{"compound": "Cu3Si", "space_group": "Imm2", "method": "r²SCAN", "TCR at 300 K [% per K]": 0.38, "resistivity ρ at T = 77 K [μΩ·cm]": 0.86, "ρ_wire (8 nm, 300 K, best of three axes) [μΩ·cm]": 13, "current-weighted electron mean free path at 300 K [nm]": 16, "Drude relaxation time at 300 K [fs]": 14, "κel at 300 K from the Wiedemann–Franz relation [W m⁻¹ K⁻¹]": 110}
{"compound": "LaOs₂Si₂", "space_group": "No. 139", "method": "PBEsol with spin–orbit coupling", "TCR at 300 K [% per K]": 0.37, "resistivity ρ at T = 77 K [μΩ·cm]": 3.4, "ρ_wire (8 nm, 300 K, best of three axes) [μΩ·cm]": 22, "current-weighted electron mean free path at 300 K [nm]": 7.6, "Drude relaxation time at 300 K [fs]": 14, "κel at 300 K from the Wiedemann–Franz relation [W m⁻¹ K⁻¹]": 35}
{"compound": "Hf2ZrN", "space_group": "Cmmm", "method": "r²SCAN", "TCR at 300 K [% per K]": 0.39, "resistivity ρ at T = 77 K [μΩ·cm]": 3.3, "ρ_wire (8 nm, 300 K, best of three axes) [μΩ·cm]": 37, "current-weighted electron mean free path at 300 K [nm]": 8.0, "Drude relaxation time at 300 K [fs]": 14, "κel at 300 K from the Wiedemann–Franz relation [W m⁻¹ K⁻¹]": 30}
{"compound": "NiGaSn", "space_group": "No. 216", "method": "PBEsol with spin–orbit coupling", "TCR at 300 K [% per K]": 0.36, "resistivity ρ at T = 77 K [μΩ·cm]": 1.3, "ρ_wire (8 nm, 300 K, best of three axes) [μΩ·cm]": 18, "current-weighted electron mean free path at 300 K [nm]": 14, "Drude relaxation time at 300 K [fs]": 13, "κel at 300 K from the Wiedemann–Franz relation [W m⁻¹ K⁻¹]": 96}
{"compound": "Rh₂Si", "space_group": "No. 62", "method": "r²SCAN", "TCR at 300 K [% per K]": 0.37, "resistivity ρ at T = 77 K [μΩ·cm]": 7.9, "ρ_wire (8 nm, 300 K, best of three axes) [μΩ·cm]": 53, "current-weighted electron mean free path at 300 K [nm]": 3.1, "Drude relaxation time at 300 K [fs]": 9.4, "κel at 300 K from the Wiedemann–Franz relation [W m⁻¹ K⁻¹]": 14}
{"compound": "B2 TaW", "method": "PBEsol with spin–orbit coupling", "TCR at 300 K [% per K]": 0.36, "resistivity ρ at T = 77 K [μΩ·cm]": 0.89, "ρ_wire (8 nm, 300 K, best of three axes) [μΩ·cm]": 15, "current-weighted electron mean free path at 300 K [nm]": 12, "Drude relaxation time at 300 K [fs]": 13, "κel at 300 K from the Wiedemann–Franz relation [W m⁻¹ K⁻¹]": 120}
{"compound": "LiAg₂Ge", "space_group": "No. 225", "method": "r²SCAN", "TCR at 300 K [% per K]": 0.35, "resistivity ρ at T = 77 K [μΩ·cm]": 2.8, "ρ_wire (8 nm, 300 K, best of three axes) [μΩ·cm]": 28, "current-weighted electron mean free path at 300 K [nm]": 9.2, "Drude relaxation time at 300 K [fs]": 8.1, "κel at 300 K from the Wiedemann–Franz relation [W m⁻¹ K⁻¹]": 55}
{"compound": "NiAs-type IrSb", "method": "r²SCAN", "TCR at 300 K [% per K]": 0.34, "resistivity ρ at T = 77 K [μΩ·cm]": 5.0, "ρ_wire (8 nm, 300 K, best of three axes) [μΩ·cm]": 32, "current-weighted electron mean free path at 300 K [nm]": 4.7, "Drude relaxation time at 300 K [fs]": 4.7, "κel at 300 K from the Wiedemann–Franz relation [W m⁻¹ K⁻¹]": 32}
{"compound": "CaZnSi", "space_group": "No. 194", "method": "r²SCAN", "TCR at 300 K [% per K]": 0.37, "resistivity ρ at T = 77 K [μΩ·cm]": 11, "ρ_wire (8 nm, 300 K, best of three axes) [μΩ·cm]": 180, "current-weighted electron mean free path at 300 K [nm]": 18, "Drude relaxation time at 300 K [fs]": 27, "κel at 300 K from the Wiedemann–Franz relation [W m⁻¹ K⁻¹]": 9.2}
{"compound": "NbP (niobium monophosphide)", "space_group": "No. 187", "method": "r²SCAN", "TCR at 300 K [% per K]": 0.42, "resistivity ρ at T = 77 K [μΩ·cm]": 1.8, "ρ_wire (8 nm, 300 K, best of three axes) [μΩ·cm]": 36, "current-weighted electron mean free path at 300 K [nm]": 20, "Drude relaxation time at 300 K [fs]": 44, "κel at 300 K from the Wiedemann–Franz relation [W m⁻¹ K⁻¹]": 32}
{"compound": "BaNi2Ge", "space_group": "Pmmn", "method": "r²SCAN", "TCR at 300 K [% per K]": 0.35, "resistivity ρ at T = 77 K [μΩ·cm]": 3.6, "ρ_wire (8 nm, 300 K, best of three axes) [μΩ·cm]": 19, "current-weighted electron mean free path at 300 K [nm]": 11, "Drude relaxation time at 300 K [fs]": 20, "κel at 300 K from the Wiedemann–Franz relation [W m⁻¹ K⁻¹]": 37}
{"compound": "B2 IrGa", "method": "PBEsol with spin–orbit coupling", "TCR at 300 K [% per K]": 0.35, "resistivity ρ at T = 77 K [μΩ·cm]": 2.6, "ρ_wire (8 nm, 300 K, best of three axes) [μΩ·cm]": 39, "current-weighted electron mean free path at 300 K [nm]": 18, "Drude relaxation time at 300 K [fs]": 17, "κel at 300 K from the Wiedemann–Franz relation [W m⁻¹ K⁻¹]": 59}
{"compound": "LaRhGe₃", "space_group": "No. 107", "method": "r²SCAN", "TCR at 300 K [% per K]": 0.36, "resistivity ρ at T = 77 K [μΩ·cm]": 4.2, "ρ_wire (8 nm, 300 K, best of three axes) [μΩ·cm]": 41, "current-weighted electron mean free path at 300 K [nm]": 8.5, "Drude relaxation time at 300 K [fs]": 12, "κel at 300 K from the Wiedemann–Franz relation [W m⁻¹ K⁻¹]": 29}
{"compound": "Y₂Rh₃Ga", "space_group": "No. 166", "method": "r²SCAN", "TCR at 300 K [% per K]": 0.35, "resistivity ρ at T = 77 K [μΩ·cm]": 4.7, "ρ_wire (8 nm, 300 K, best of three axes) [μΩ·cm]": 25, "current-weighted electron mean free path at 300 K [nm]": 6.8, "Drude relaxation time at 300 K [fs]": 12, "κel at 300 K from the Wiedemann–Franz relation [W m⁻¹ K⁻¹]": 29}
{"compound": "DyCdGa", "space_group": "P-62m", "method": "r²SCAN", "TCR at 300 K [% per K]": 0.35, "resistivity ρ at T = 77 K [μΩ·cm]": 8.2, "ρ_wire (8 nm, 300 K, best of three axes) [μΩ·cm]": 44, "current-weighted electron mean free path at 300 K [nm]": 21, "Drude relaxation time at 300 K [fs]": 36, "κel at 300 K from the Wiedemann–Franz relation [W m⁻¹ K⁻¹]": 16}
{"compound": "A15 Nb₃Bi", "method": "PBEsol with spin–orbit coupling", "TCR at 300 K [% per K]": 0.37, "resistivity ρ at T = 77 K [μΩ·cm]": 12, "ρ_wire (8 nm, 300 K, best of three axes) [μΩ·cm]": 120, "current-weighted electron mean free path at 300 K [nm]": 4.3, "Drude relaxation time at 300 K [fs]": 12, "κel at 300 K from the Wiedemann–Franz relation [W m⁻¹ K⁻¹]": 8.3}
{"compound": "NiAs-type PtSn", "method": "r²SCAN", "TCR at 300 K [% per K]": 0.35, "resistivity ρ at T = 77 K [μΩ·cm]": 1.6, "ρ_wire (8 nm, 300 K, best of three axes) [μΩ·cm]": 16, "current-weighted electron mean free path at 300 K [nm]": 14, "Drude relaxation time at 300 K [fs]": 12, "κel at 300 K from the Wiedemann–Franz relation [W m⁻¹ K⁻¹]": 96}
{"compound": "Hf2Ga", "space_group": "I4/mcm", "method": "r²SCAN", "TCR at 300 K [% per K]": 0.35, "resistivity ρ at T = 77 K [μΩ·cm]": 7.0, "ρ_wire (8 nm, 300 K, best of three axes) [μΩ·cm]": 27, "current-weighted electron mean free path at 300 K [nm]": 3.4, "Drude relaxation time at 300 K [fs]": 7.5, "κel at 300 K from the Wiedemann–Franz relation [W m⁻¹ K⁻¹]": 20}
{"compound": "NiAs-type CuSn", "method": "r²SCAN", "TCR at 300 K [% per K]": 0.35, "resistivity ρ at T = 77 K [μΩ·cm]": 1.2, "ρ_wire (8 nm, 300 K, best of three axes) [μΩ·cm]": 17, "current-weighted electron mean free path at 300 K [nm]": 16, "Drude relaxation time at 300 K [fs]": 12, "κel at 300 K from the Wiedemann–Franz relation [W m⁻¹ K⁻¹]": 120}
{"compound": "LaPd₂Al₂", "space_group": "No. 129", "method": "r²SCAN", "TCR at 300 K [% per K]": 0.35, "resistivity ρ at T = 77 K [μΩ·cm]": 11, "ρ_wire (8 nm, 300 K, best of three axes) [μΩ·cm]": 53, "current-weighted electron mean free path at 300 K [nm]": 2.9, "Drude relaxation time at 300 K [fs]": 4.8, "κel at 300 K from the Wiedemann–Franz relation [W m⁻¹ K⁻¹]": 14}
{"compound": "Y3Ag2Al7", "space_group": "R-3m", "method": "r²SCAN", "TCR at 300 K [% per K]": 0.38, "resistivity ρ at T = 77 K [μΩ·cm]": 2.8, "ρ_wire (8 nm, 300 K, best of three axes) [μΩ·cm]": 40, "current-weighted electron mean free path at 300 K [nm]": 11, "Drude relaxation time at 300 K [fs]": 17, "κel at 300 K from the Wiedemann–Franz relation [W m⁻¹ K⁻¹]": 35}
{"compound": "BaPt₂", "space_group": "No. 227", "method": "r²SCAN", "TCR at 300 K [% per K]": 0.34, "resistivity ρ at T = 77 K [μΩ·cm]": 6.3, "ρ_wire (8 nm, 300 K, best of three axes) [μΩ·cm]": 60, "current-weighted electron mean free path at 300 K [nm]": 8.9, "Drude relaxation time at 300 K [fs]": 15, "κel at 300 K from the Wiedemann–Franz relation [W m⁻¹ K⁻¹]": 25}
{"compound": "ZrB (zirconium monoboride)", "space_group": "No. 166", "method": "r²SCAN", "TCR at 300 K [% per K]": 0.41, "resistivity ρ at T = 77 K [μΩ·cm]": 1.8, "ρ_wire (8 nm, 300 K, best of three axes) [μΩ·cm]": 26, "current-weighted electron mean free path at 300 K [nm]": 11, "Drude relaxation time at 300 K [fs]": 20, "κel at 300 K from the Wiedemann–Franz relation [W m⁻¹ K⁻¹]": 42}
{"compound": "LaNi₄B", "space_group": "No. 191", "method": "r²SCAN", "TCR at 300 K [% per K]": 0.38, "resistivity ρ at T = 77 K [μΩ·cm]": 4.0, "ρ_wire (8 nm, 300 K, best of three axes) [μΩ·cm]": 19, "current-weighted electron mean free path at 300 K [nm]": 6.7, "Drude relaxation time at 300 K [fs]": 16, "κel at 300 K from the Wiedemann–Franz relation [W m⁻¹ K⁻¹]": 28}
{"compound": "L12 trinickel silicide", "method": "r²SCAN", "TCR at 300 K [% per K]": 0.37, "resistivity ρ at T = 77 K [μΩ·cm]": 5.1, "ρ_wire (8 nm, 300 K, best of three axes) [μΩ·cm]": 62, "current-weighted electron mean free path at 300 K [nm]": 9.5, "Drude relaxation time at 300 K [fs]": 35, "κel at 300 K from the Wiedemann–Franz relation [W m⁻¹ K⁻¹]": 20}
{"compound": "TiTa₅Ir₂", "space_group": "No. 115", "method": "PBEsol with spin–orbit coupling", "TCR at 300 K [% per K]": 0.36, "resistivity ρ at T = 77 K [μΩ·cm]": 4.0, "ρ_wire (8 nm, 300 K, best of three axes) [μΩ·cm]": 35, "current-weighted electron mean free path at 300 K [nm]": 6.3, "Drude relaxation time at 300 K [fs]": 13, "κel at 300 K from the Wiedemann–Franz relation [W m⁻¹ K⁻¹]": 28}
{"compound": "Y₃HfN₄", "space_group": "No. 65", "method": "PBEsol with spin–orbit coupling", "TCR at 300 K [% per K]": 0.47, "resistivity ρ at T = 77 K [μΩ·cm]": 0.91, "ρ_wire (8 nm, 300 K, best of three axes) [μΩ·cm]": 31, "current-weighted electron mean free path at 300 K [nm]": 13, "Drude relaxation time at 300 K [fs]": 14, "κel at 300 K from the Wiedemann–Franz relation [W m⁻¹ K⁻¹]": 51}
{"compound": "ZrSiS", "space_group": "P4/nmm", "method": "r²SCAN", "TCR at 300 K [% per K]": 0.42, "resistivity ρ at T = 77 K [μΩ·cm]": 1.4, "ρ_wire (8 nm, 300 K, best of three axes) [μΩ·cm]": 62, "current-weighted electron mean free path at 300 K [nm]": 27, "Drude relaxation time at 300 K [fs]": 40, "κel at 300 K from the Wiedemann–Franz relation [W m⁻¹ K⁻¹]": 38}
{"compound": "HfCu2P2", "space_group": "P-3m1", "method": "PBEsol with spin–orbit coupling", "TCR at 300 K [% per K]": 0.38, "resistivity ρ at T = 77 K [μΩ·cm]": 2.9, "ρ_wire (8 nm, 300 K, best of three axes) [μΩ·cm]": 50, "current-weighted electron mean free path at 300 K [nm]": 19, "Drude relaxation time at 300 K [fs]": 28, "κel at 300 K from the Wiedemann–Franz relation [W m⁻¹ K⁻¹]": 36}
{"compound": "Pt2SnSi2", "space_group": "P63/mmc", "method": "PBEsol with spin–orbit coupling", "TCR at 300 K [% per K]": 0.36, "resistivity ρ at T = 77 K [μΩ·cm]": 2.5, "ρ_wire (8 nm, 300 K, best of three axes) [μΩ·cm]": 23, "current-weighted electron mean free path at 300 K [nm]": 10, "Drude relaxation time at 300 K [fs]": 12, "κel at 300 K from the Wiedemann–Franz relation [W m⁻¹ K⁻¹]": 53}
{"compound": "Nb₂AuSn", "space_group": "No. 139", "method": "r²SCAN", "TCR at 300 K [% per K]": 0.36, "resistivity ρ at T = 77 K [μΩ·cm]": 2.0, "ρ_wire (8 nm, 300 K, best of three axes) [μΩ·cm]": 28, "current-weighted electron mean free path at 300 K [nm]": 14, "Drude relaxation time at 300 K [fs]": 18, "κel at 300 K from the Wiedemann–Franz relation [W m⁻¹ K⁻¹]": 58}
{"compound": "PdAsSe", "space_group": "No. 198", "method": "r²SCAN", "TCR at 300 K [% per K]": 0.36, "resistivity ρ at T = 77 K [μΩ·cm]": 6.3, "ρ_wire (8 nm, 300 K, best of three axes) [μΩ·cm]": 66, "current-weighted electron mean free path at 300 K [nm]": 5.7, "Drude relaxation time at 300 K [fs]": 9.4, "κel at 300 K from the Wiedemann–Franz relation [W m⁻¹ K⁻¹]": 18}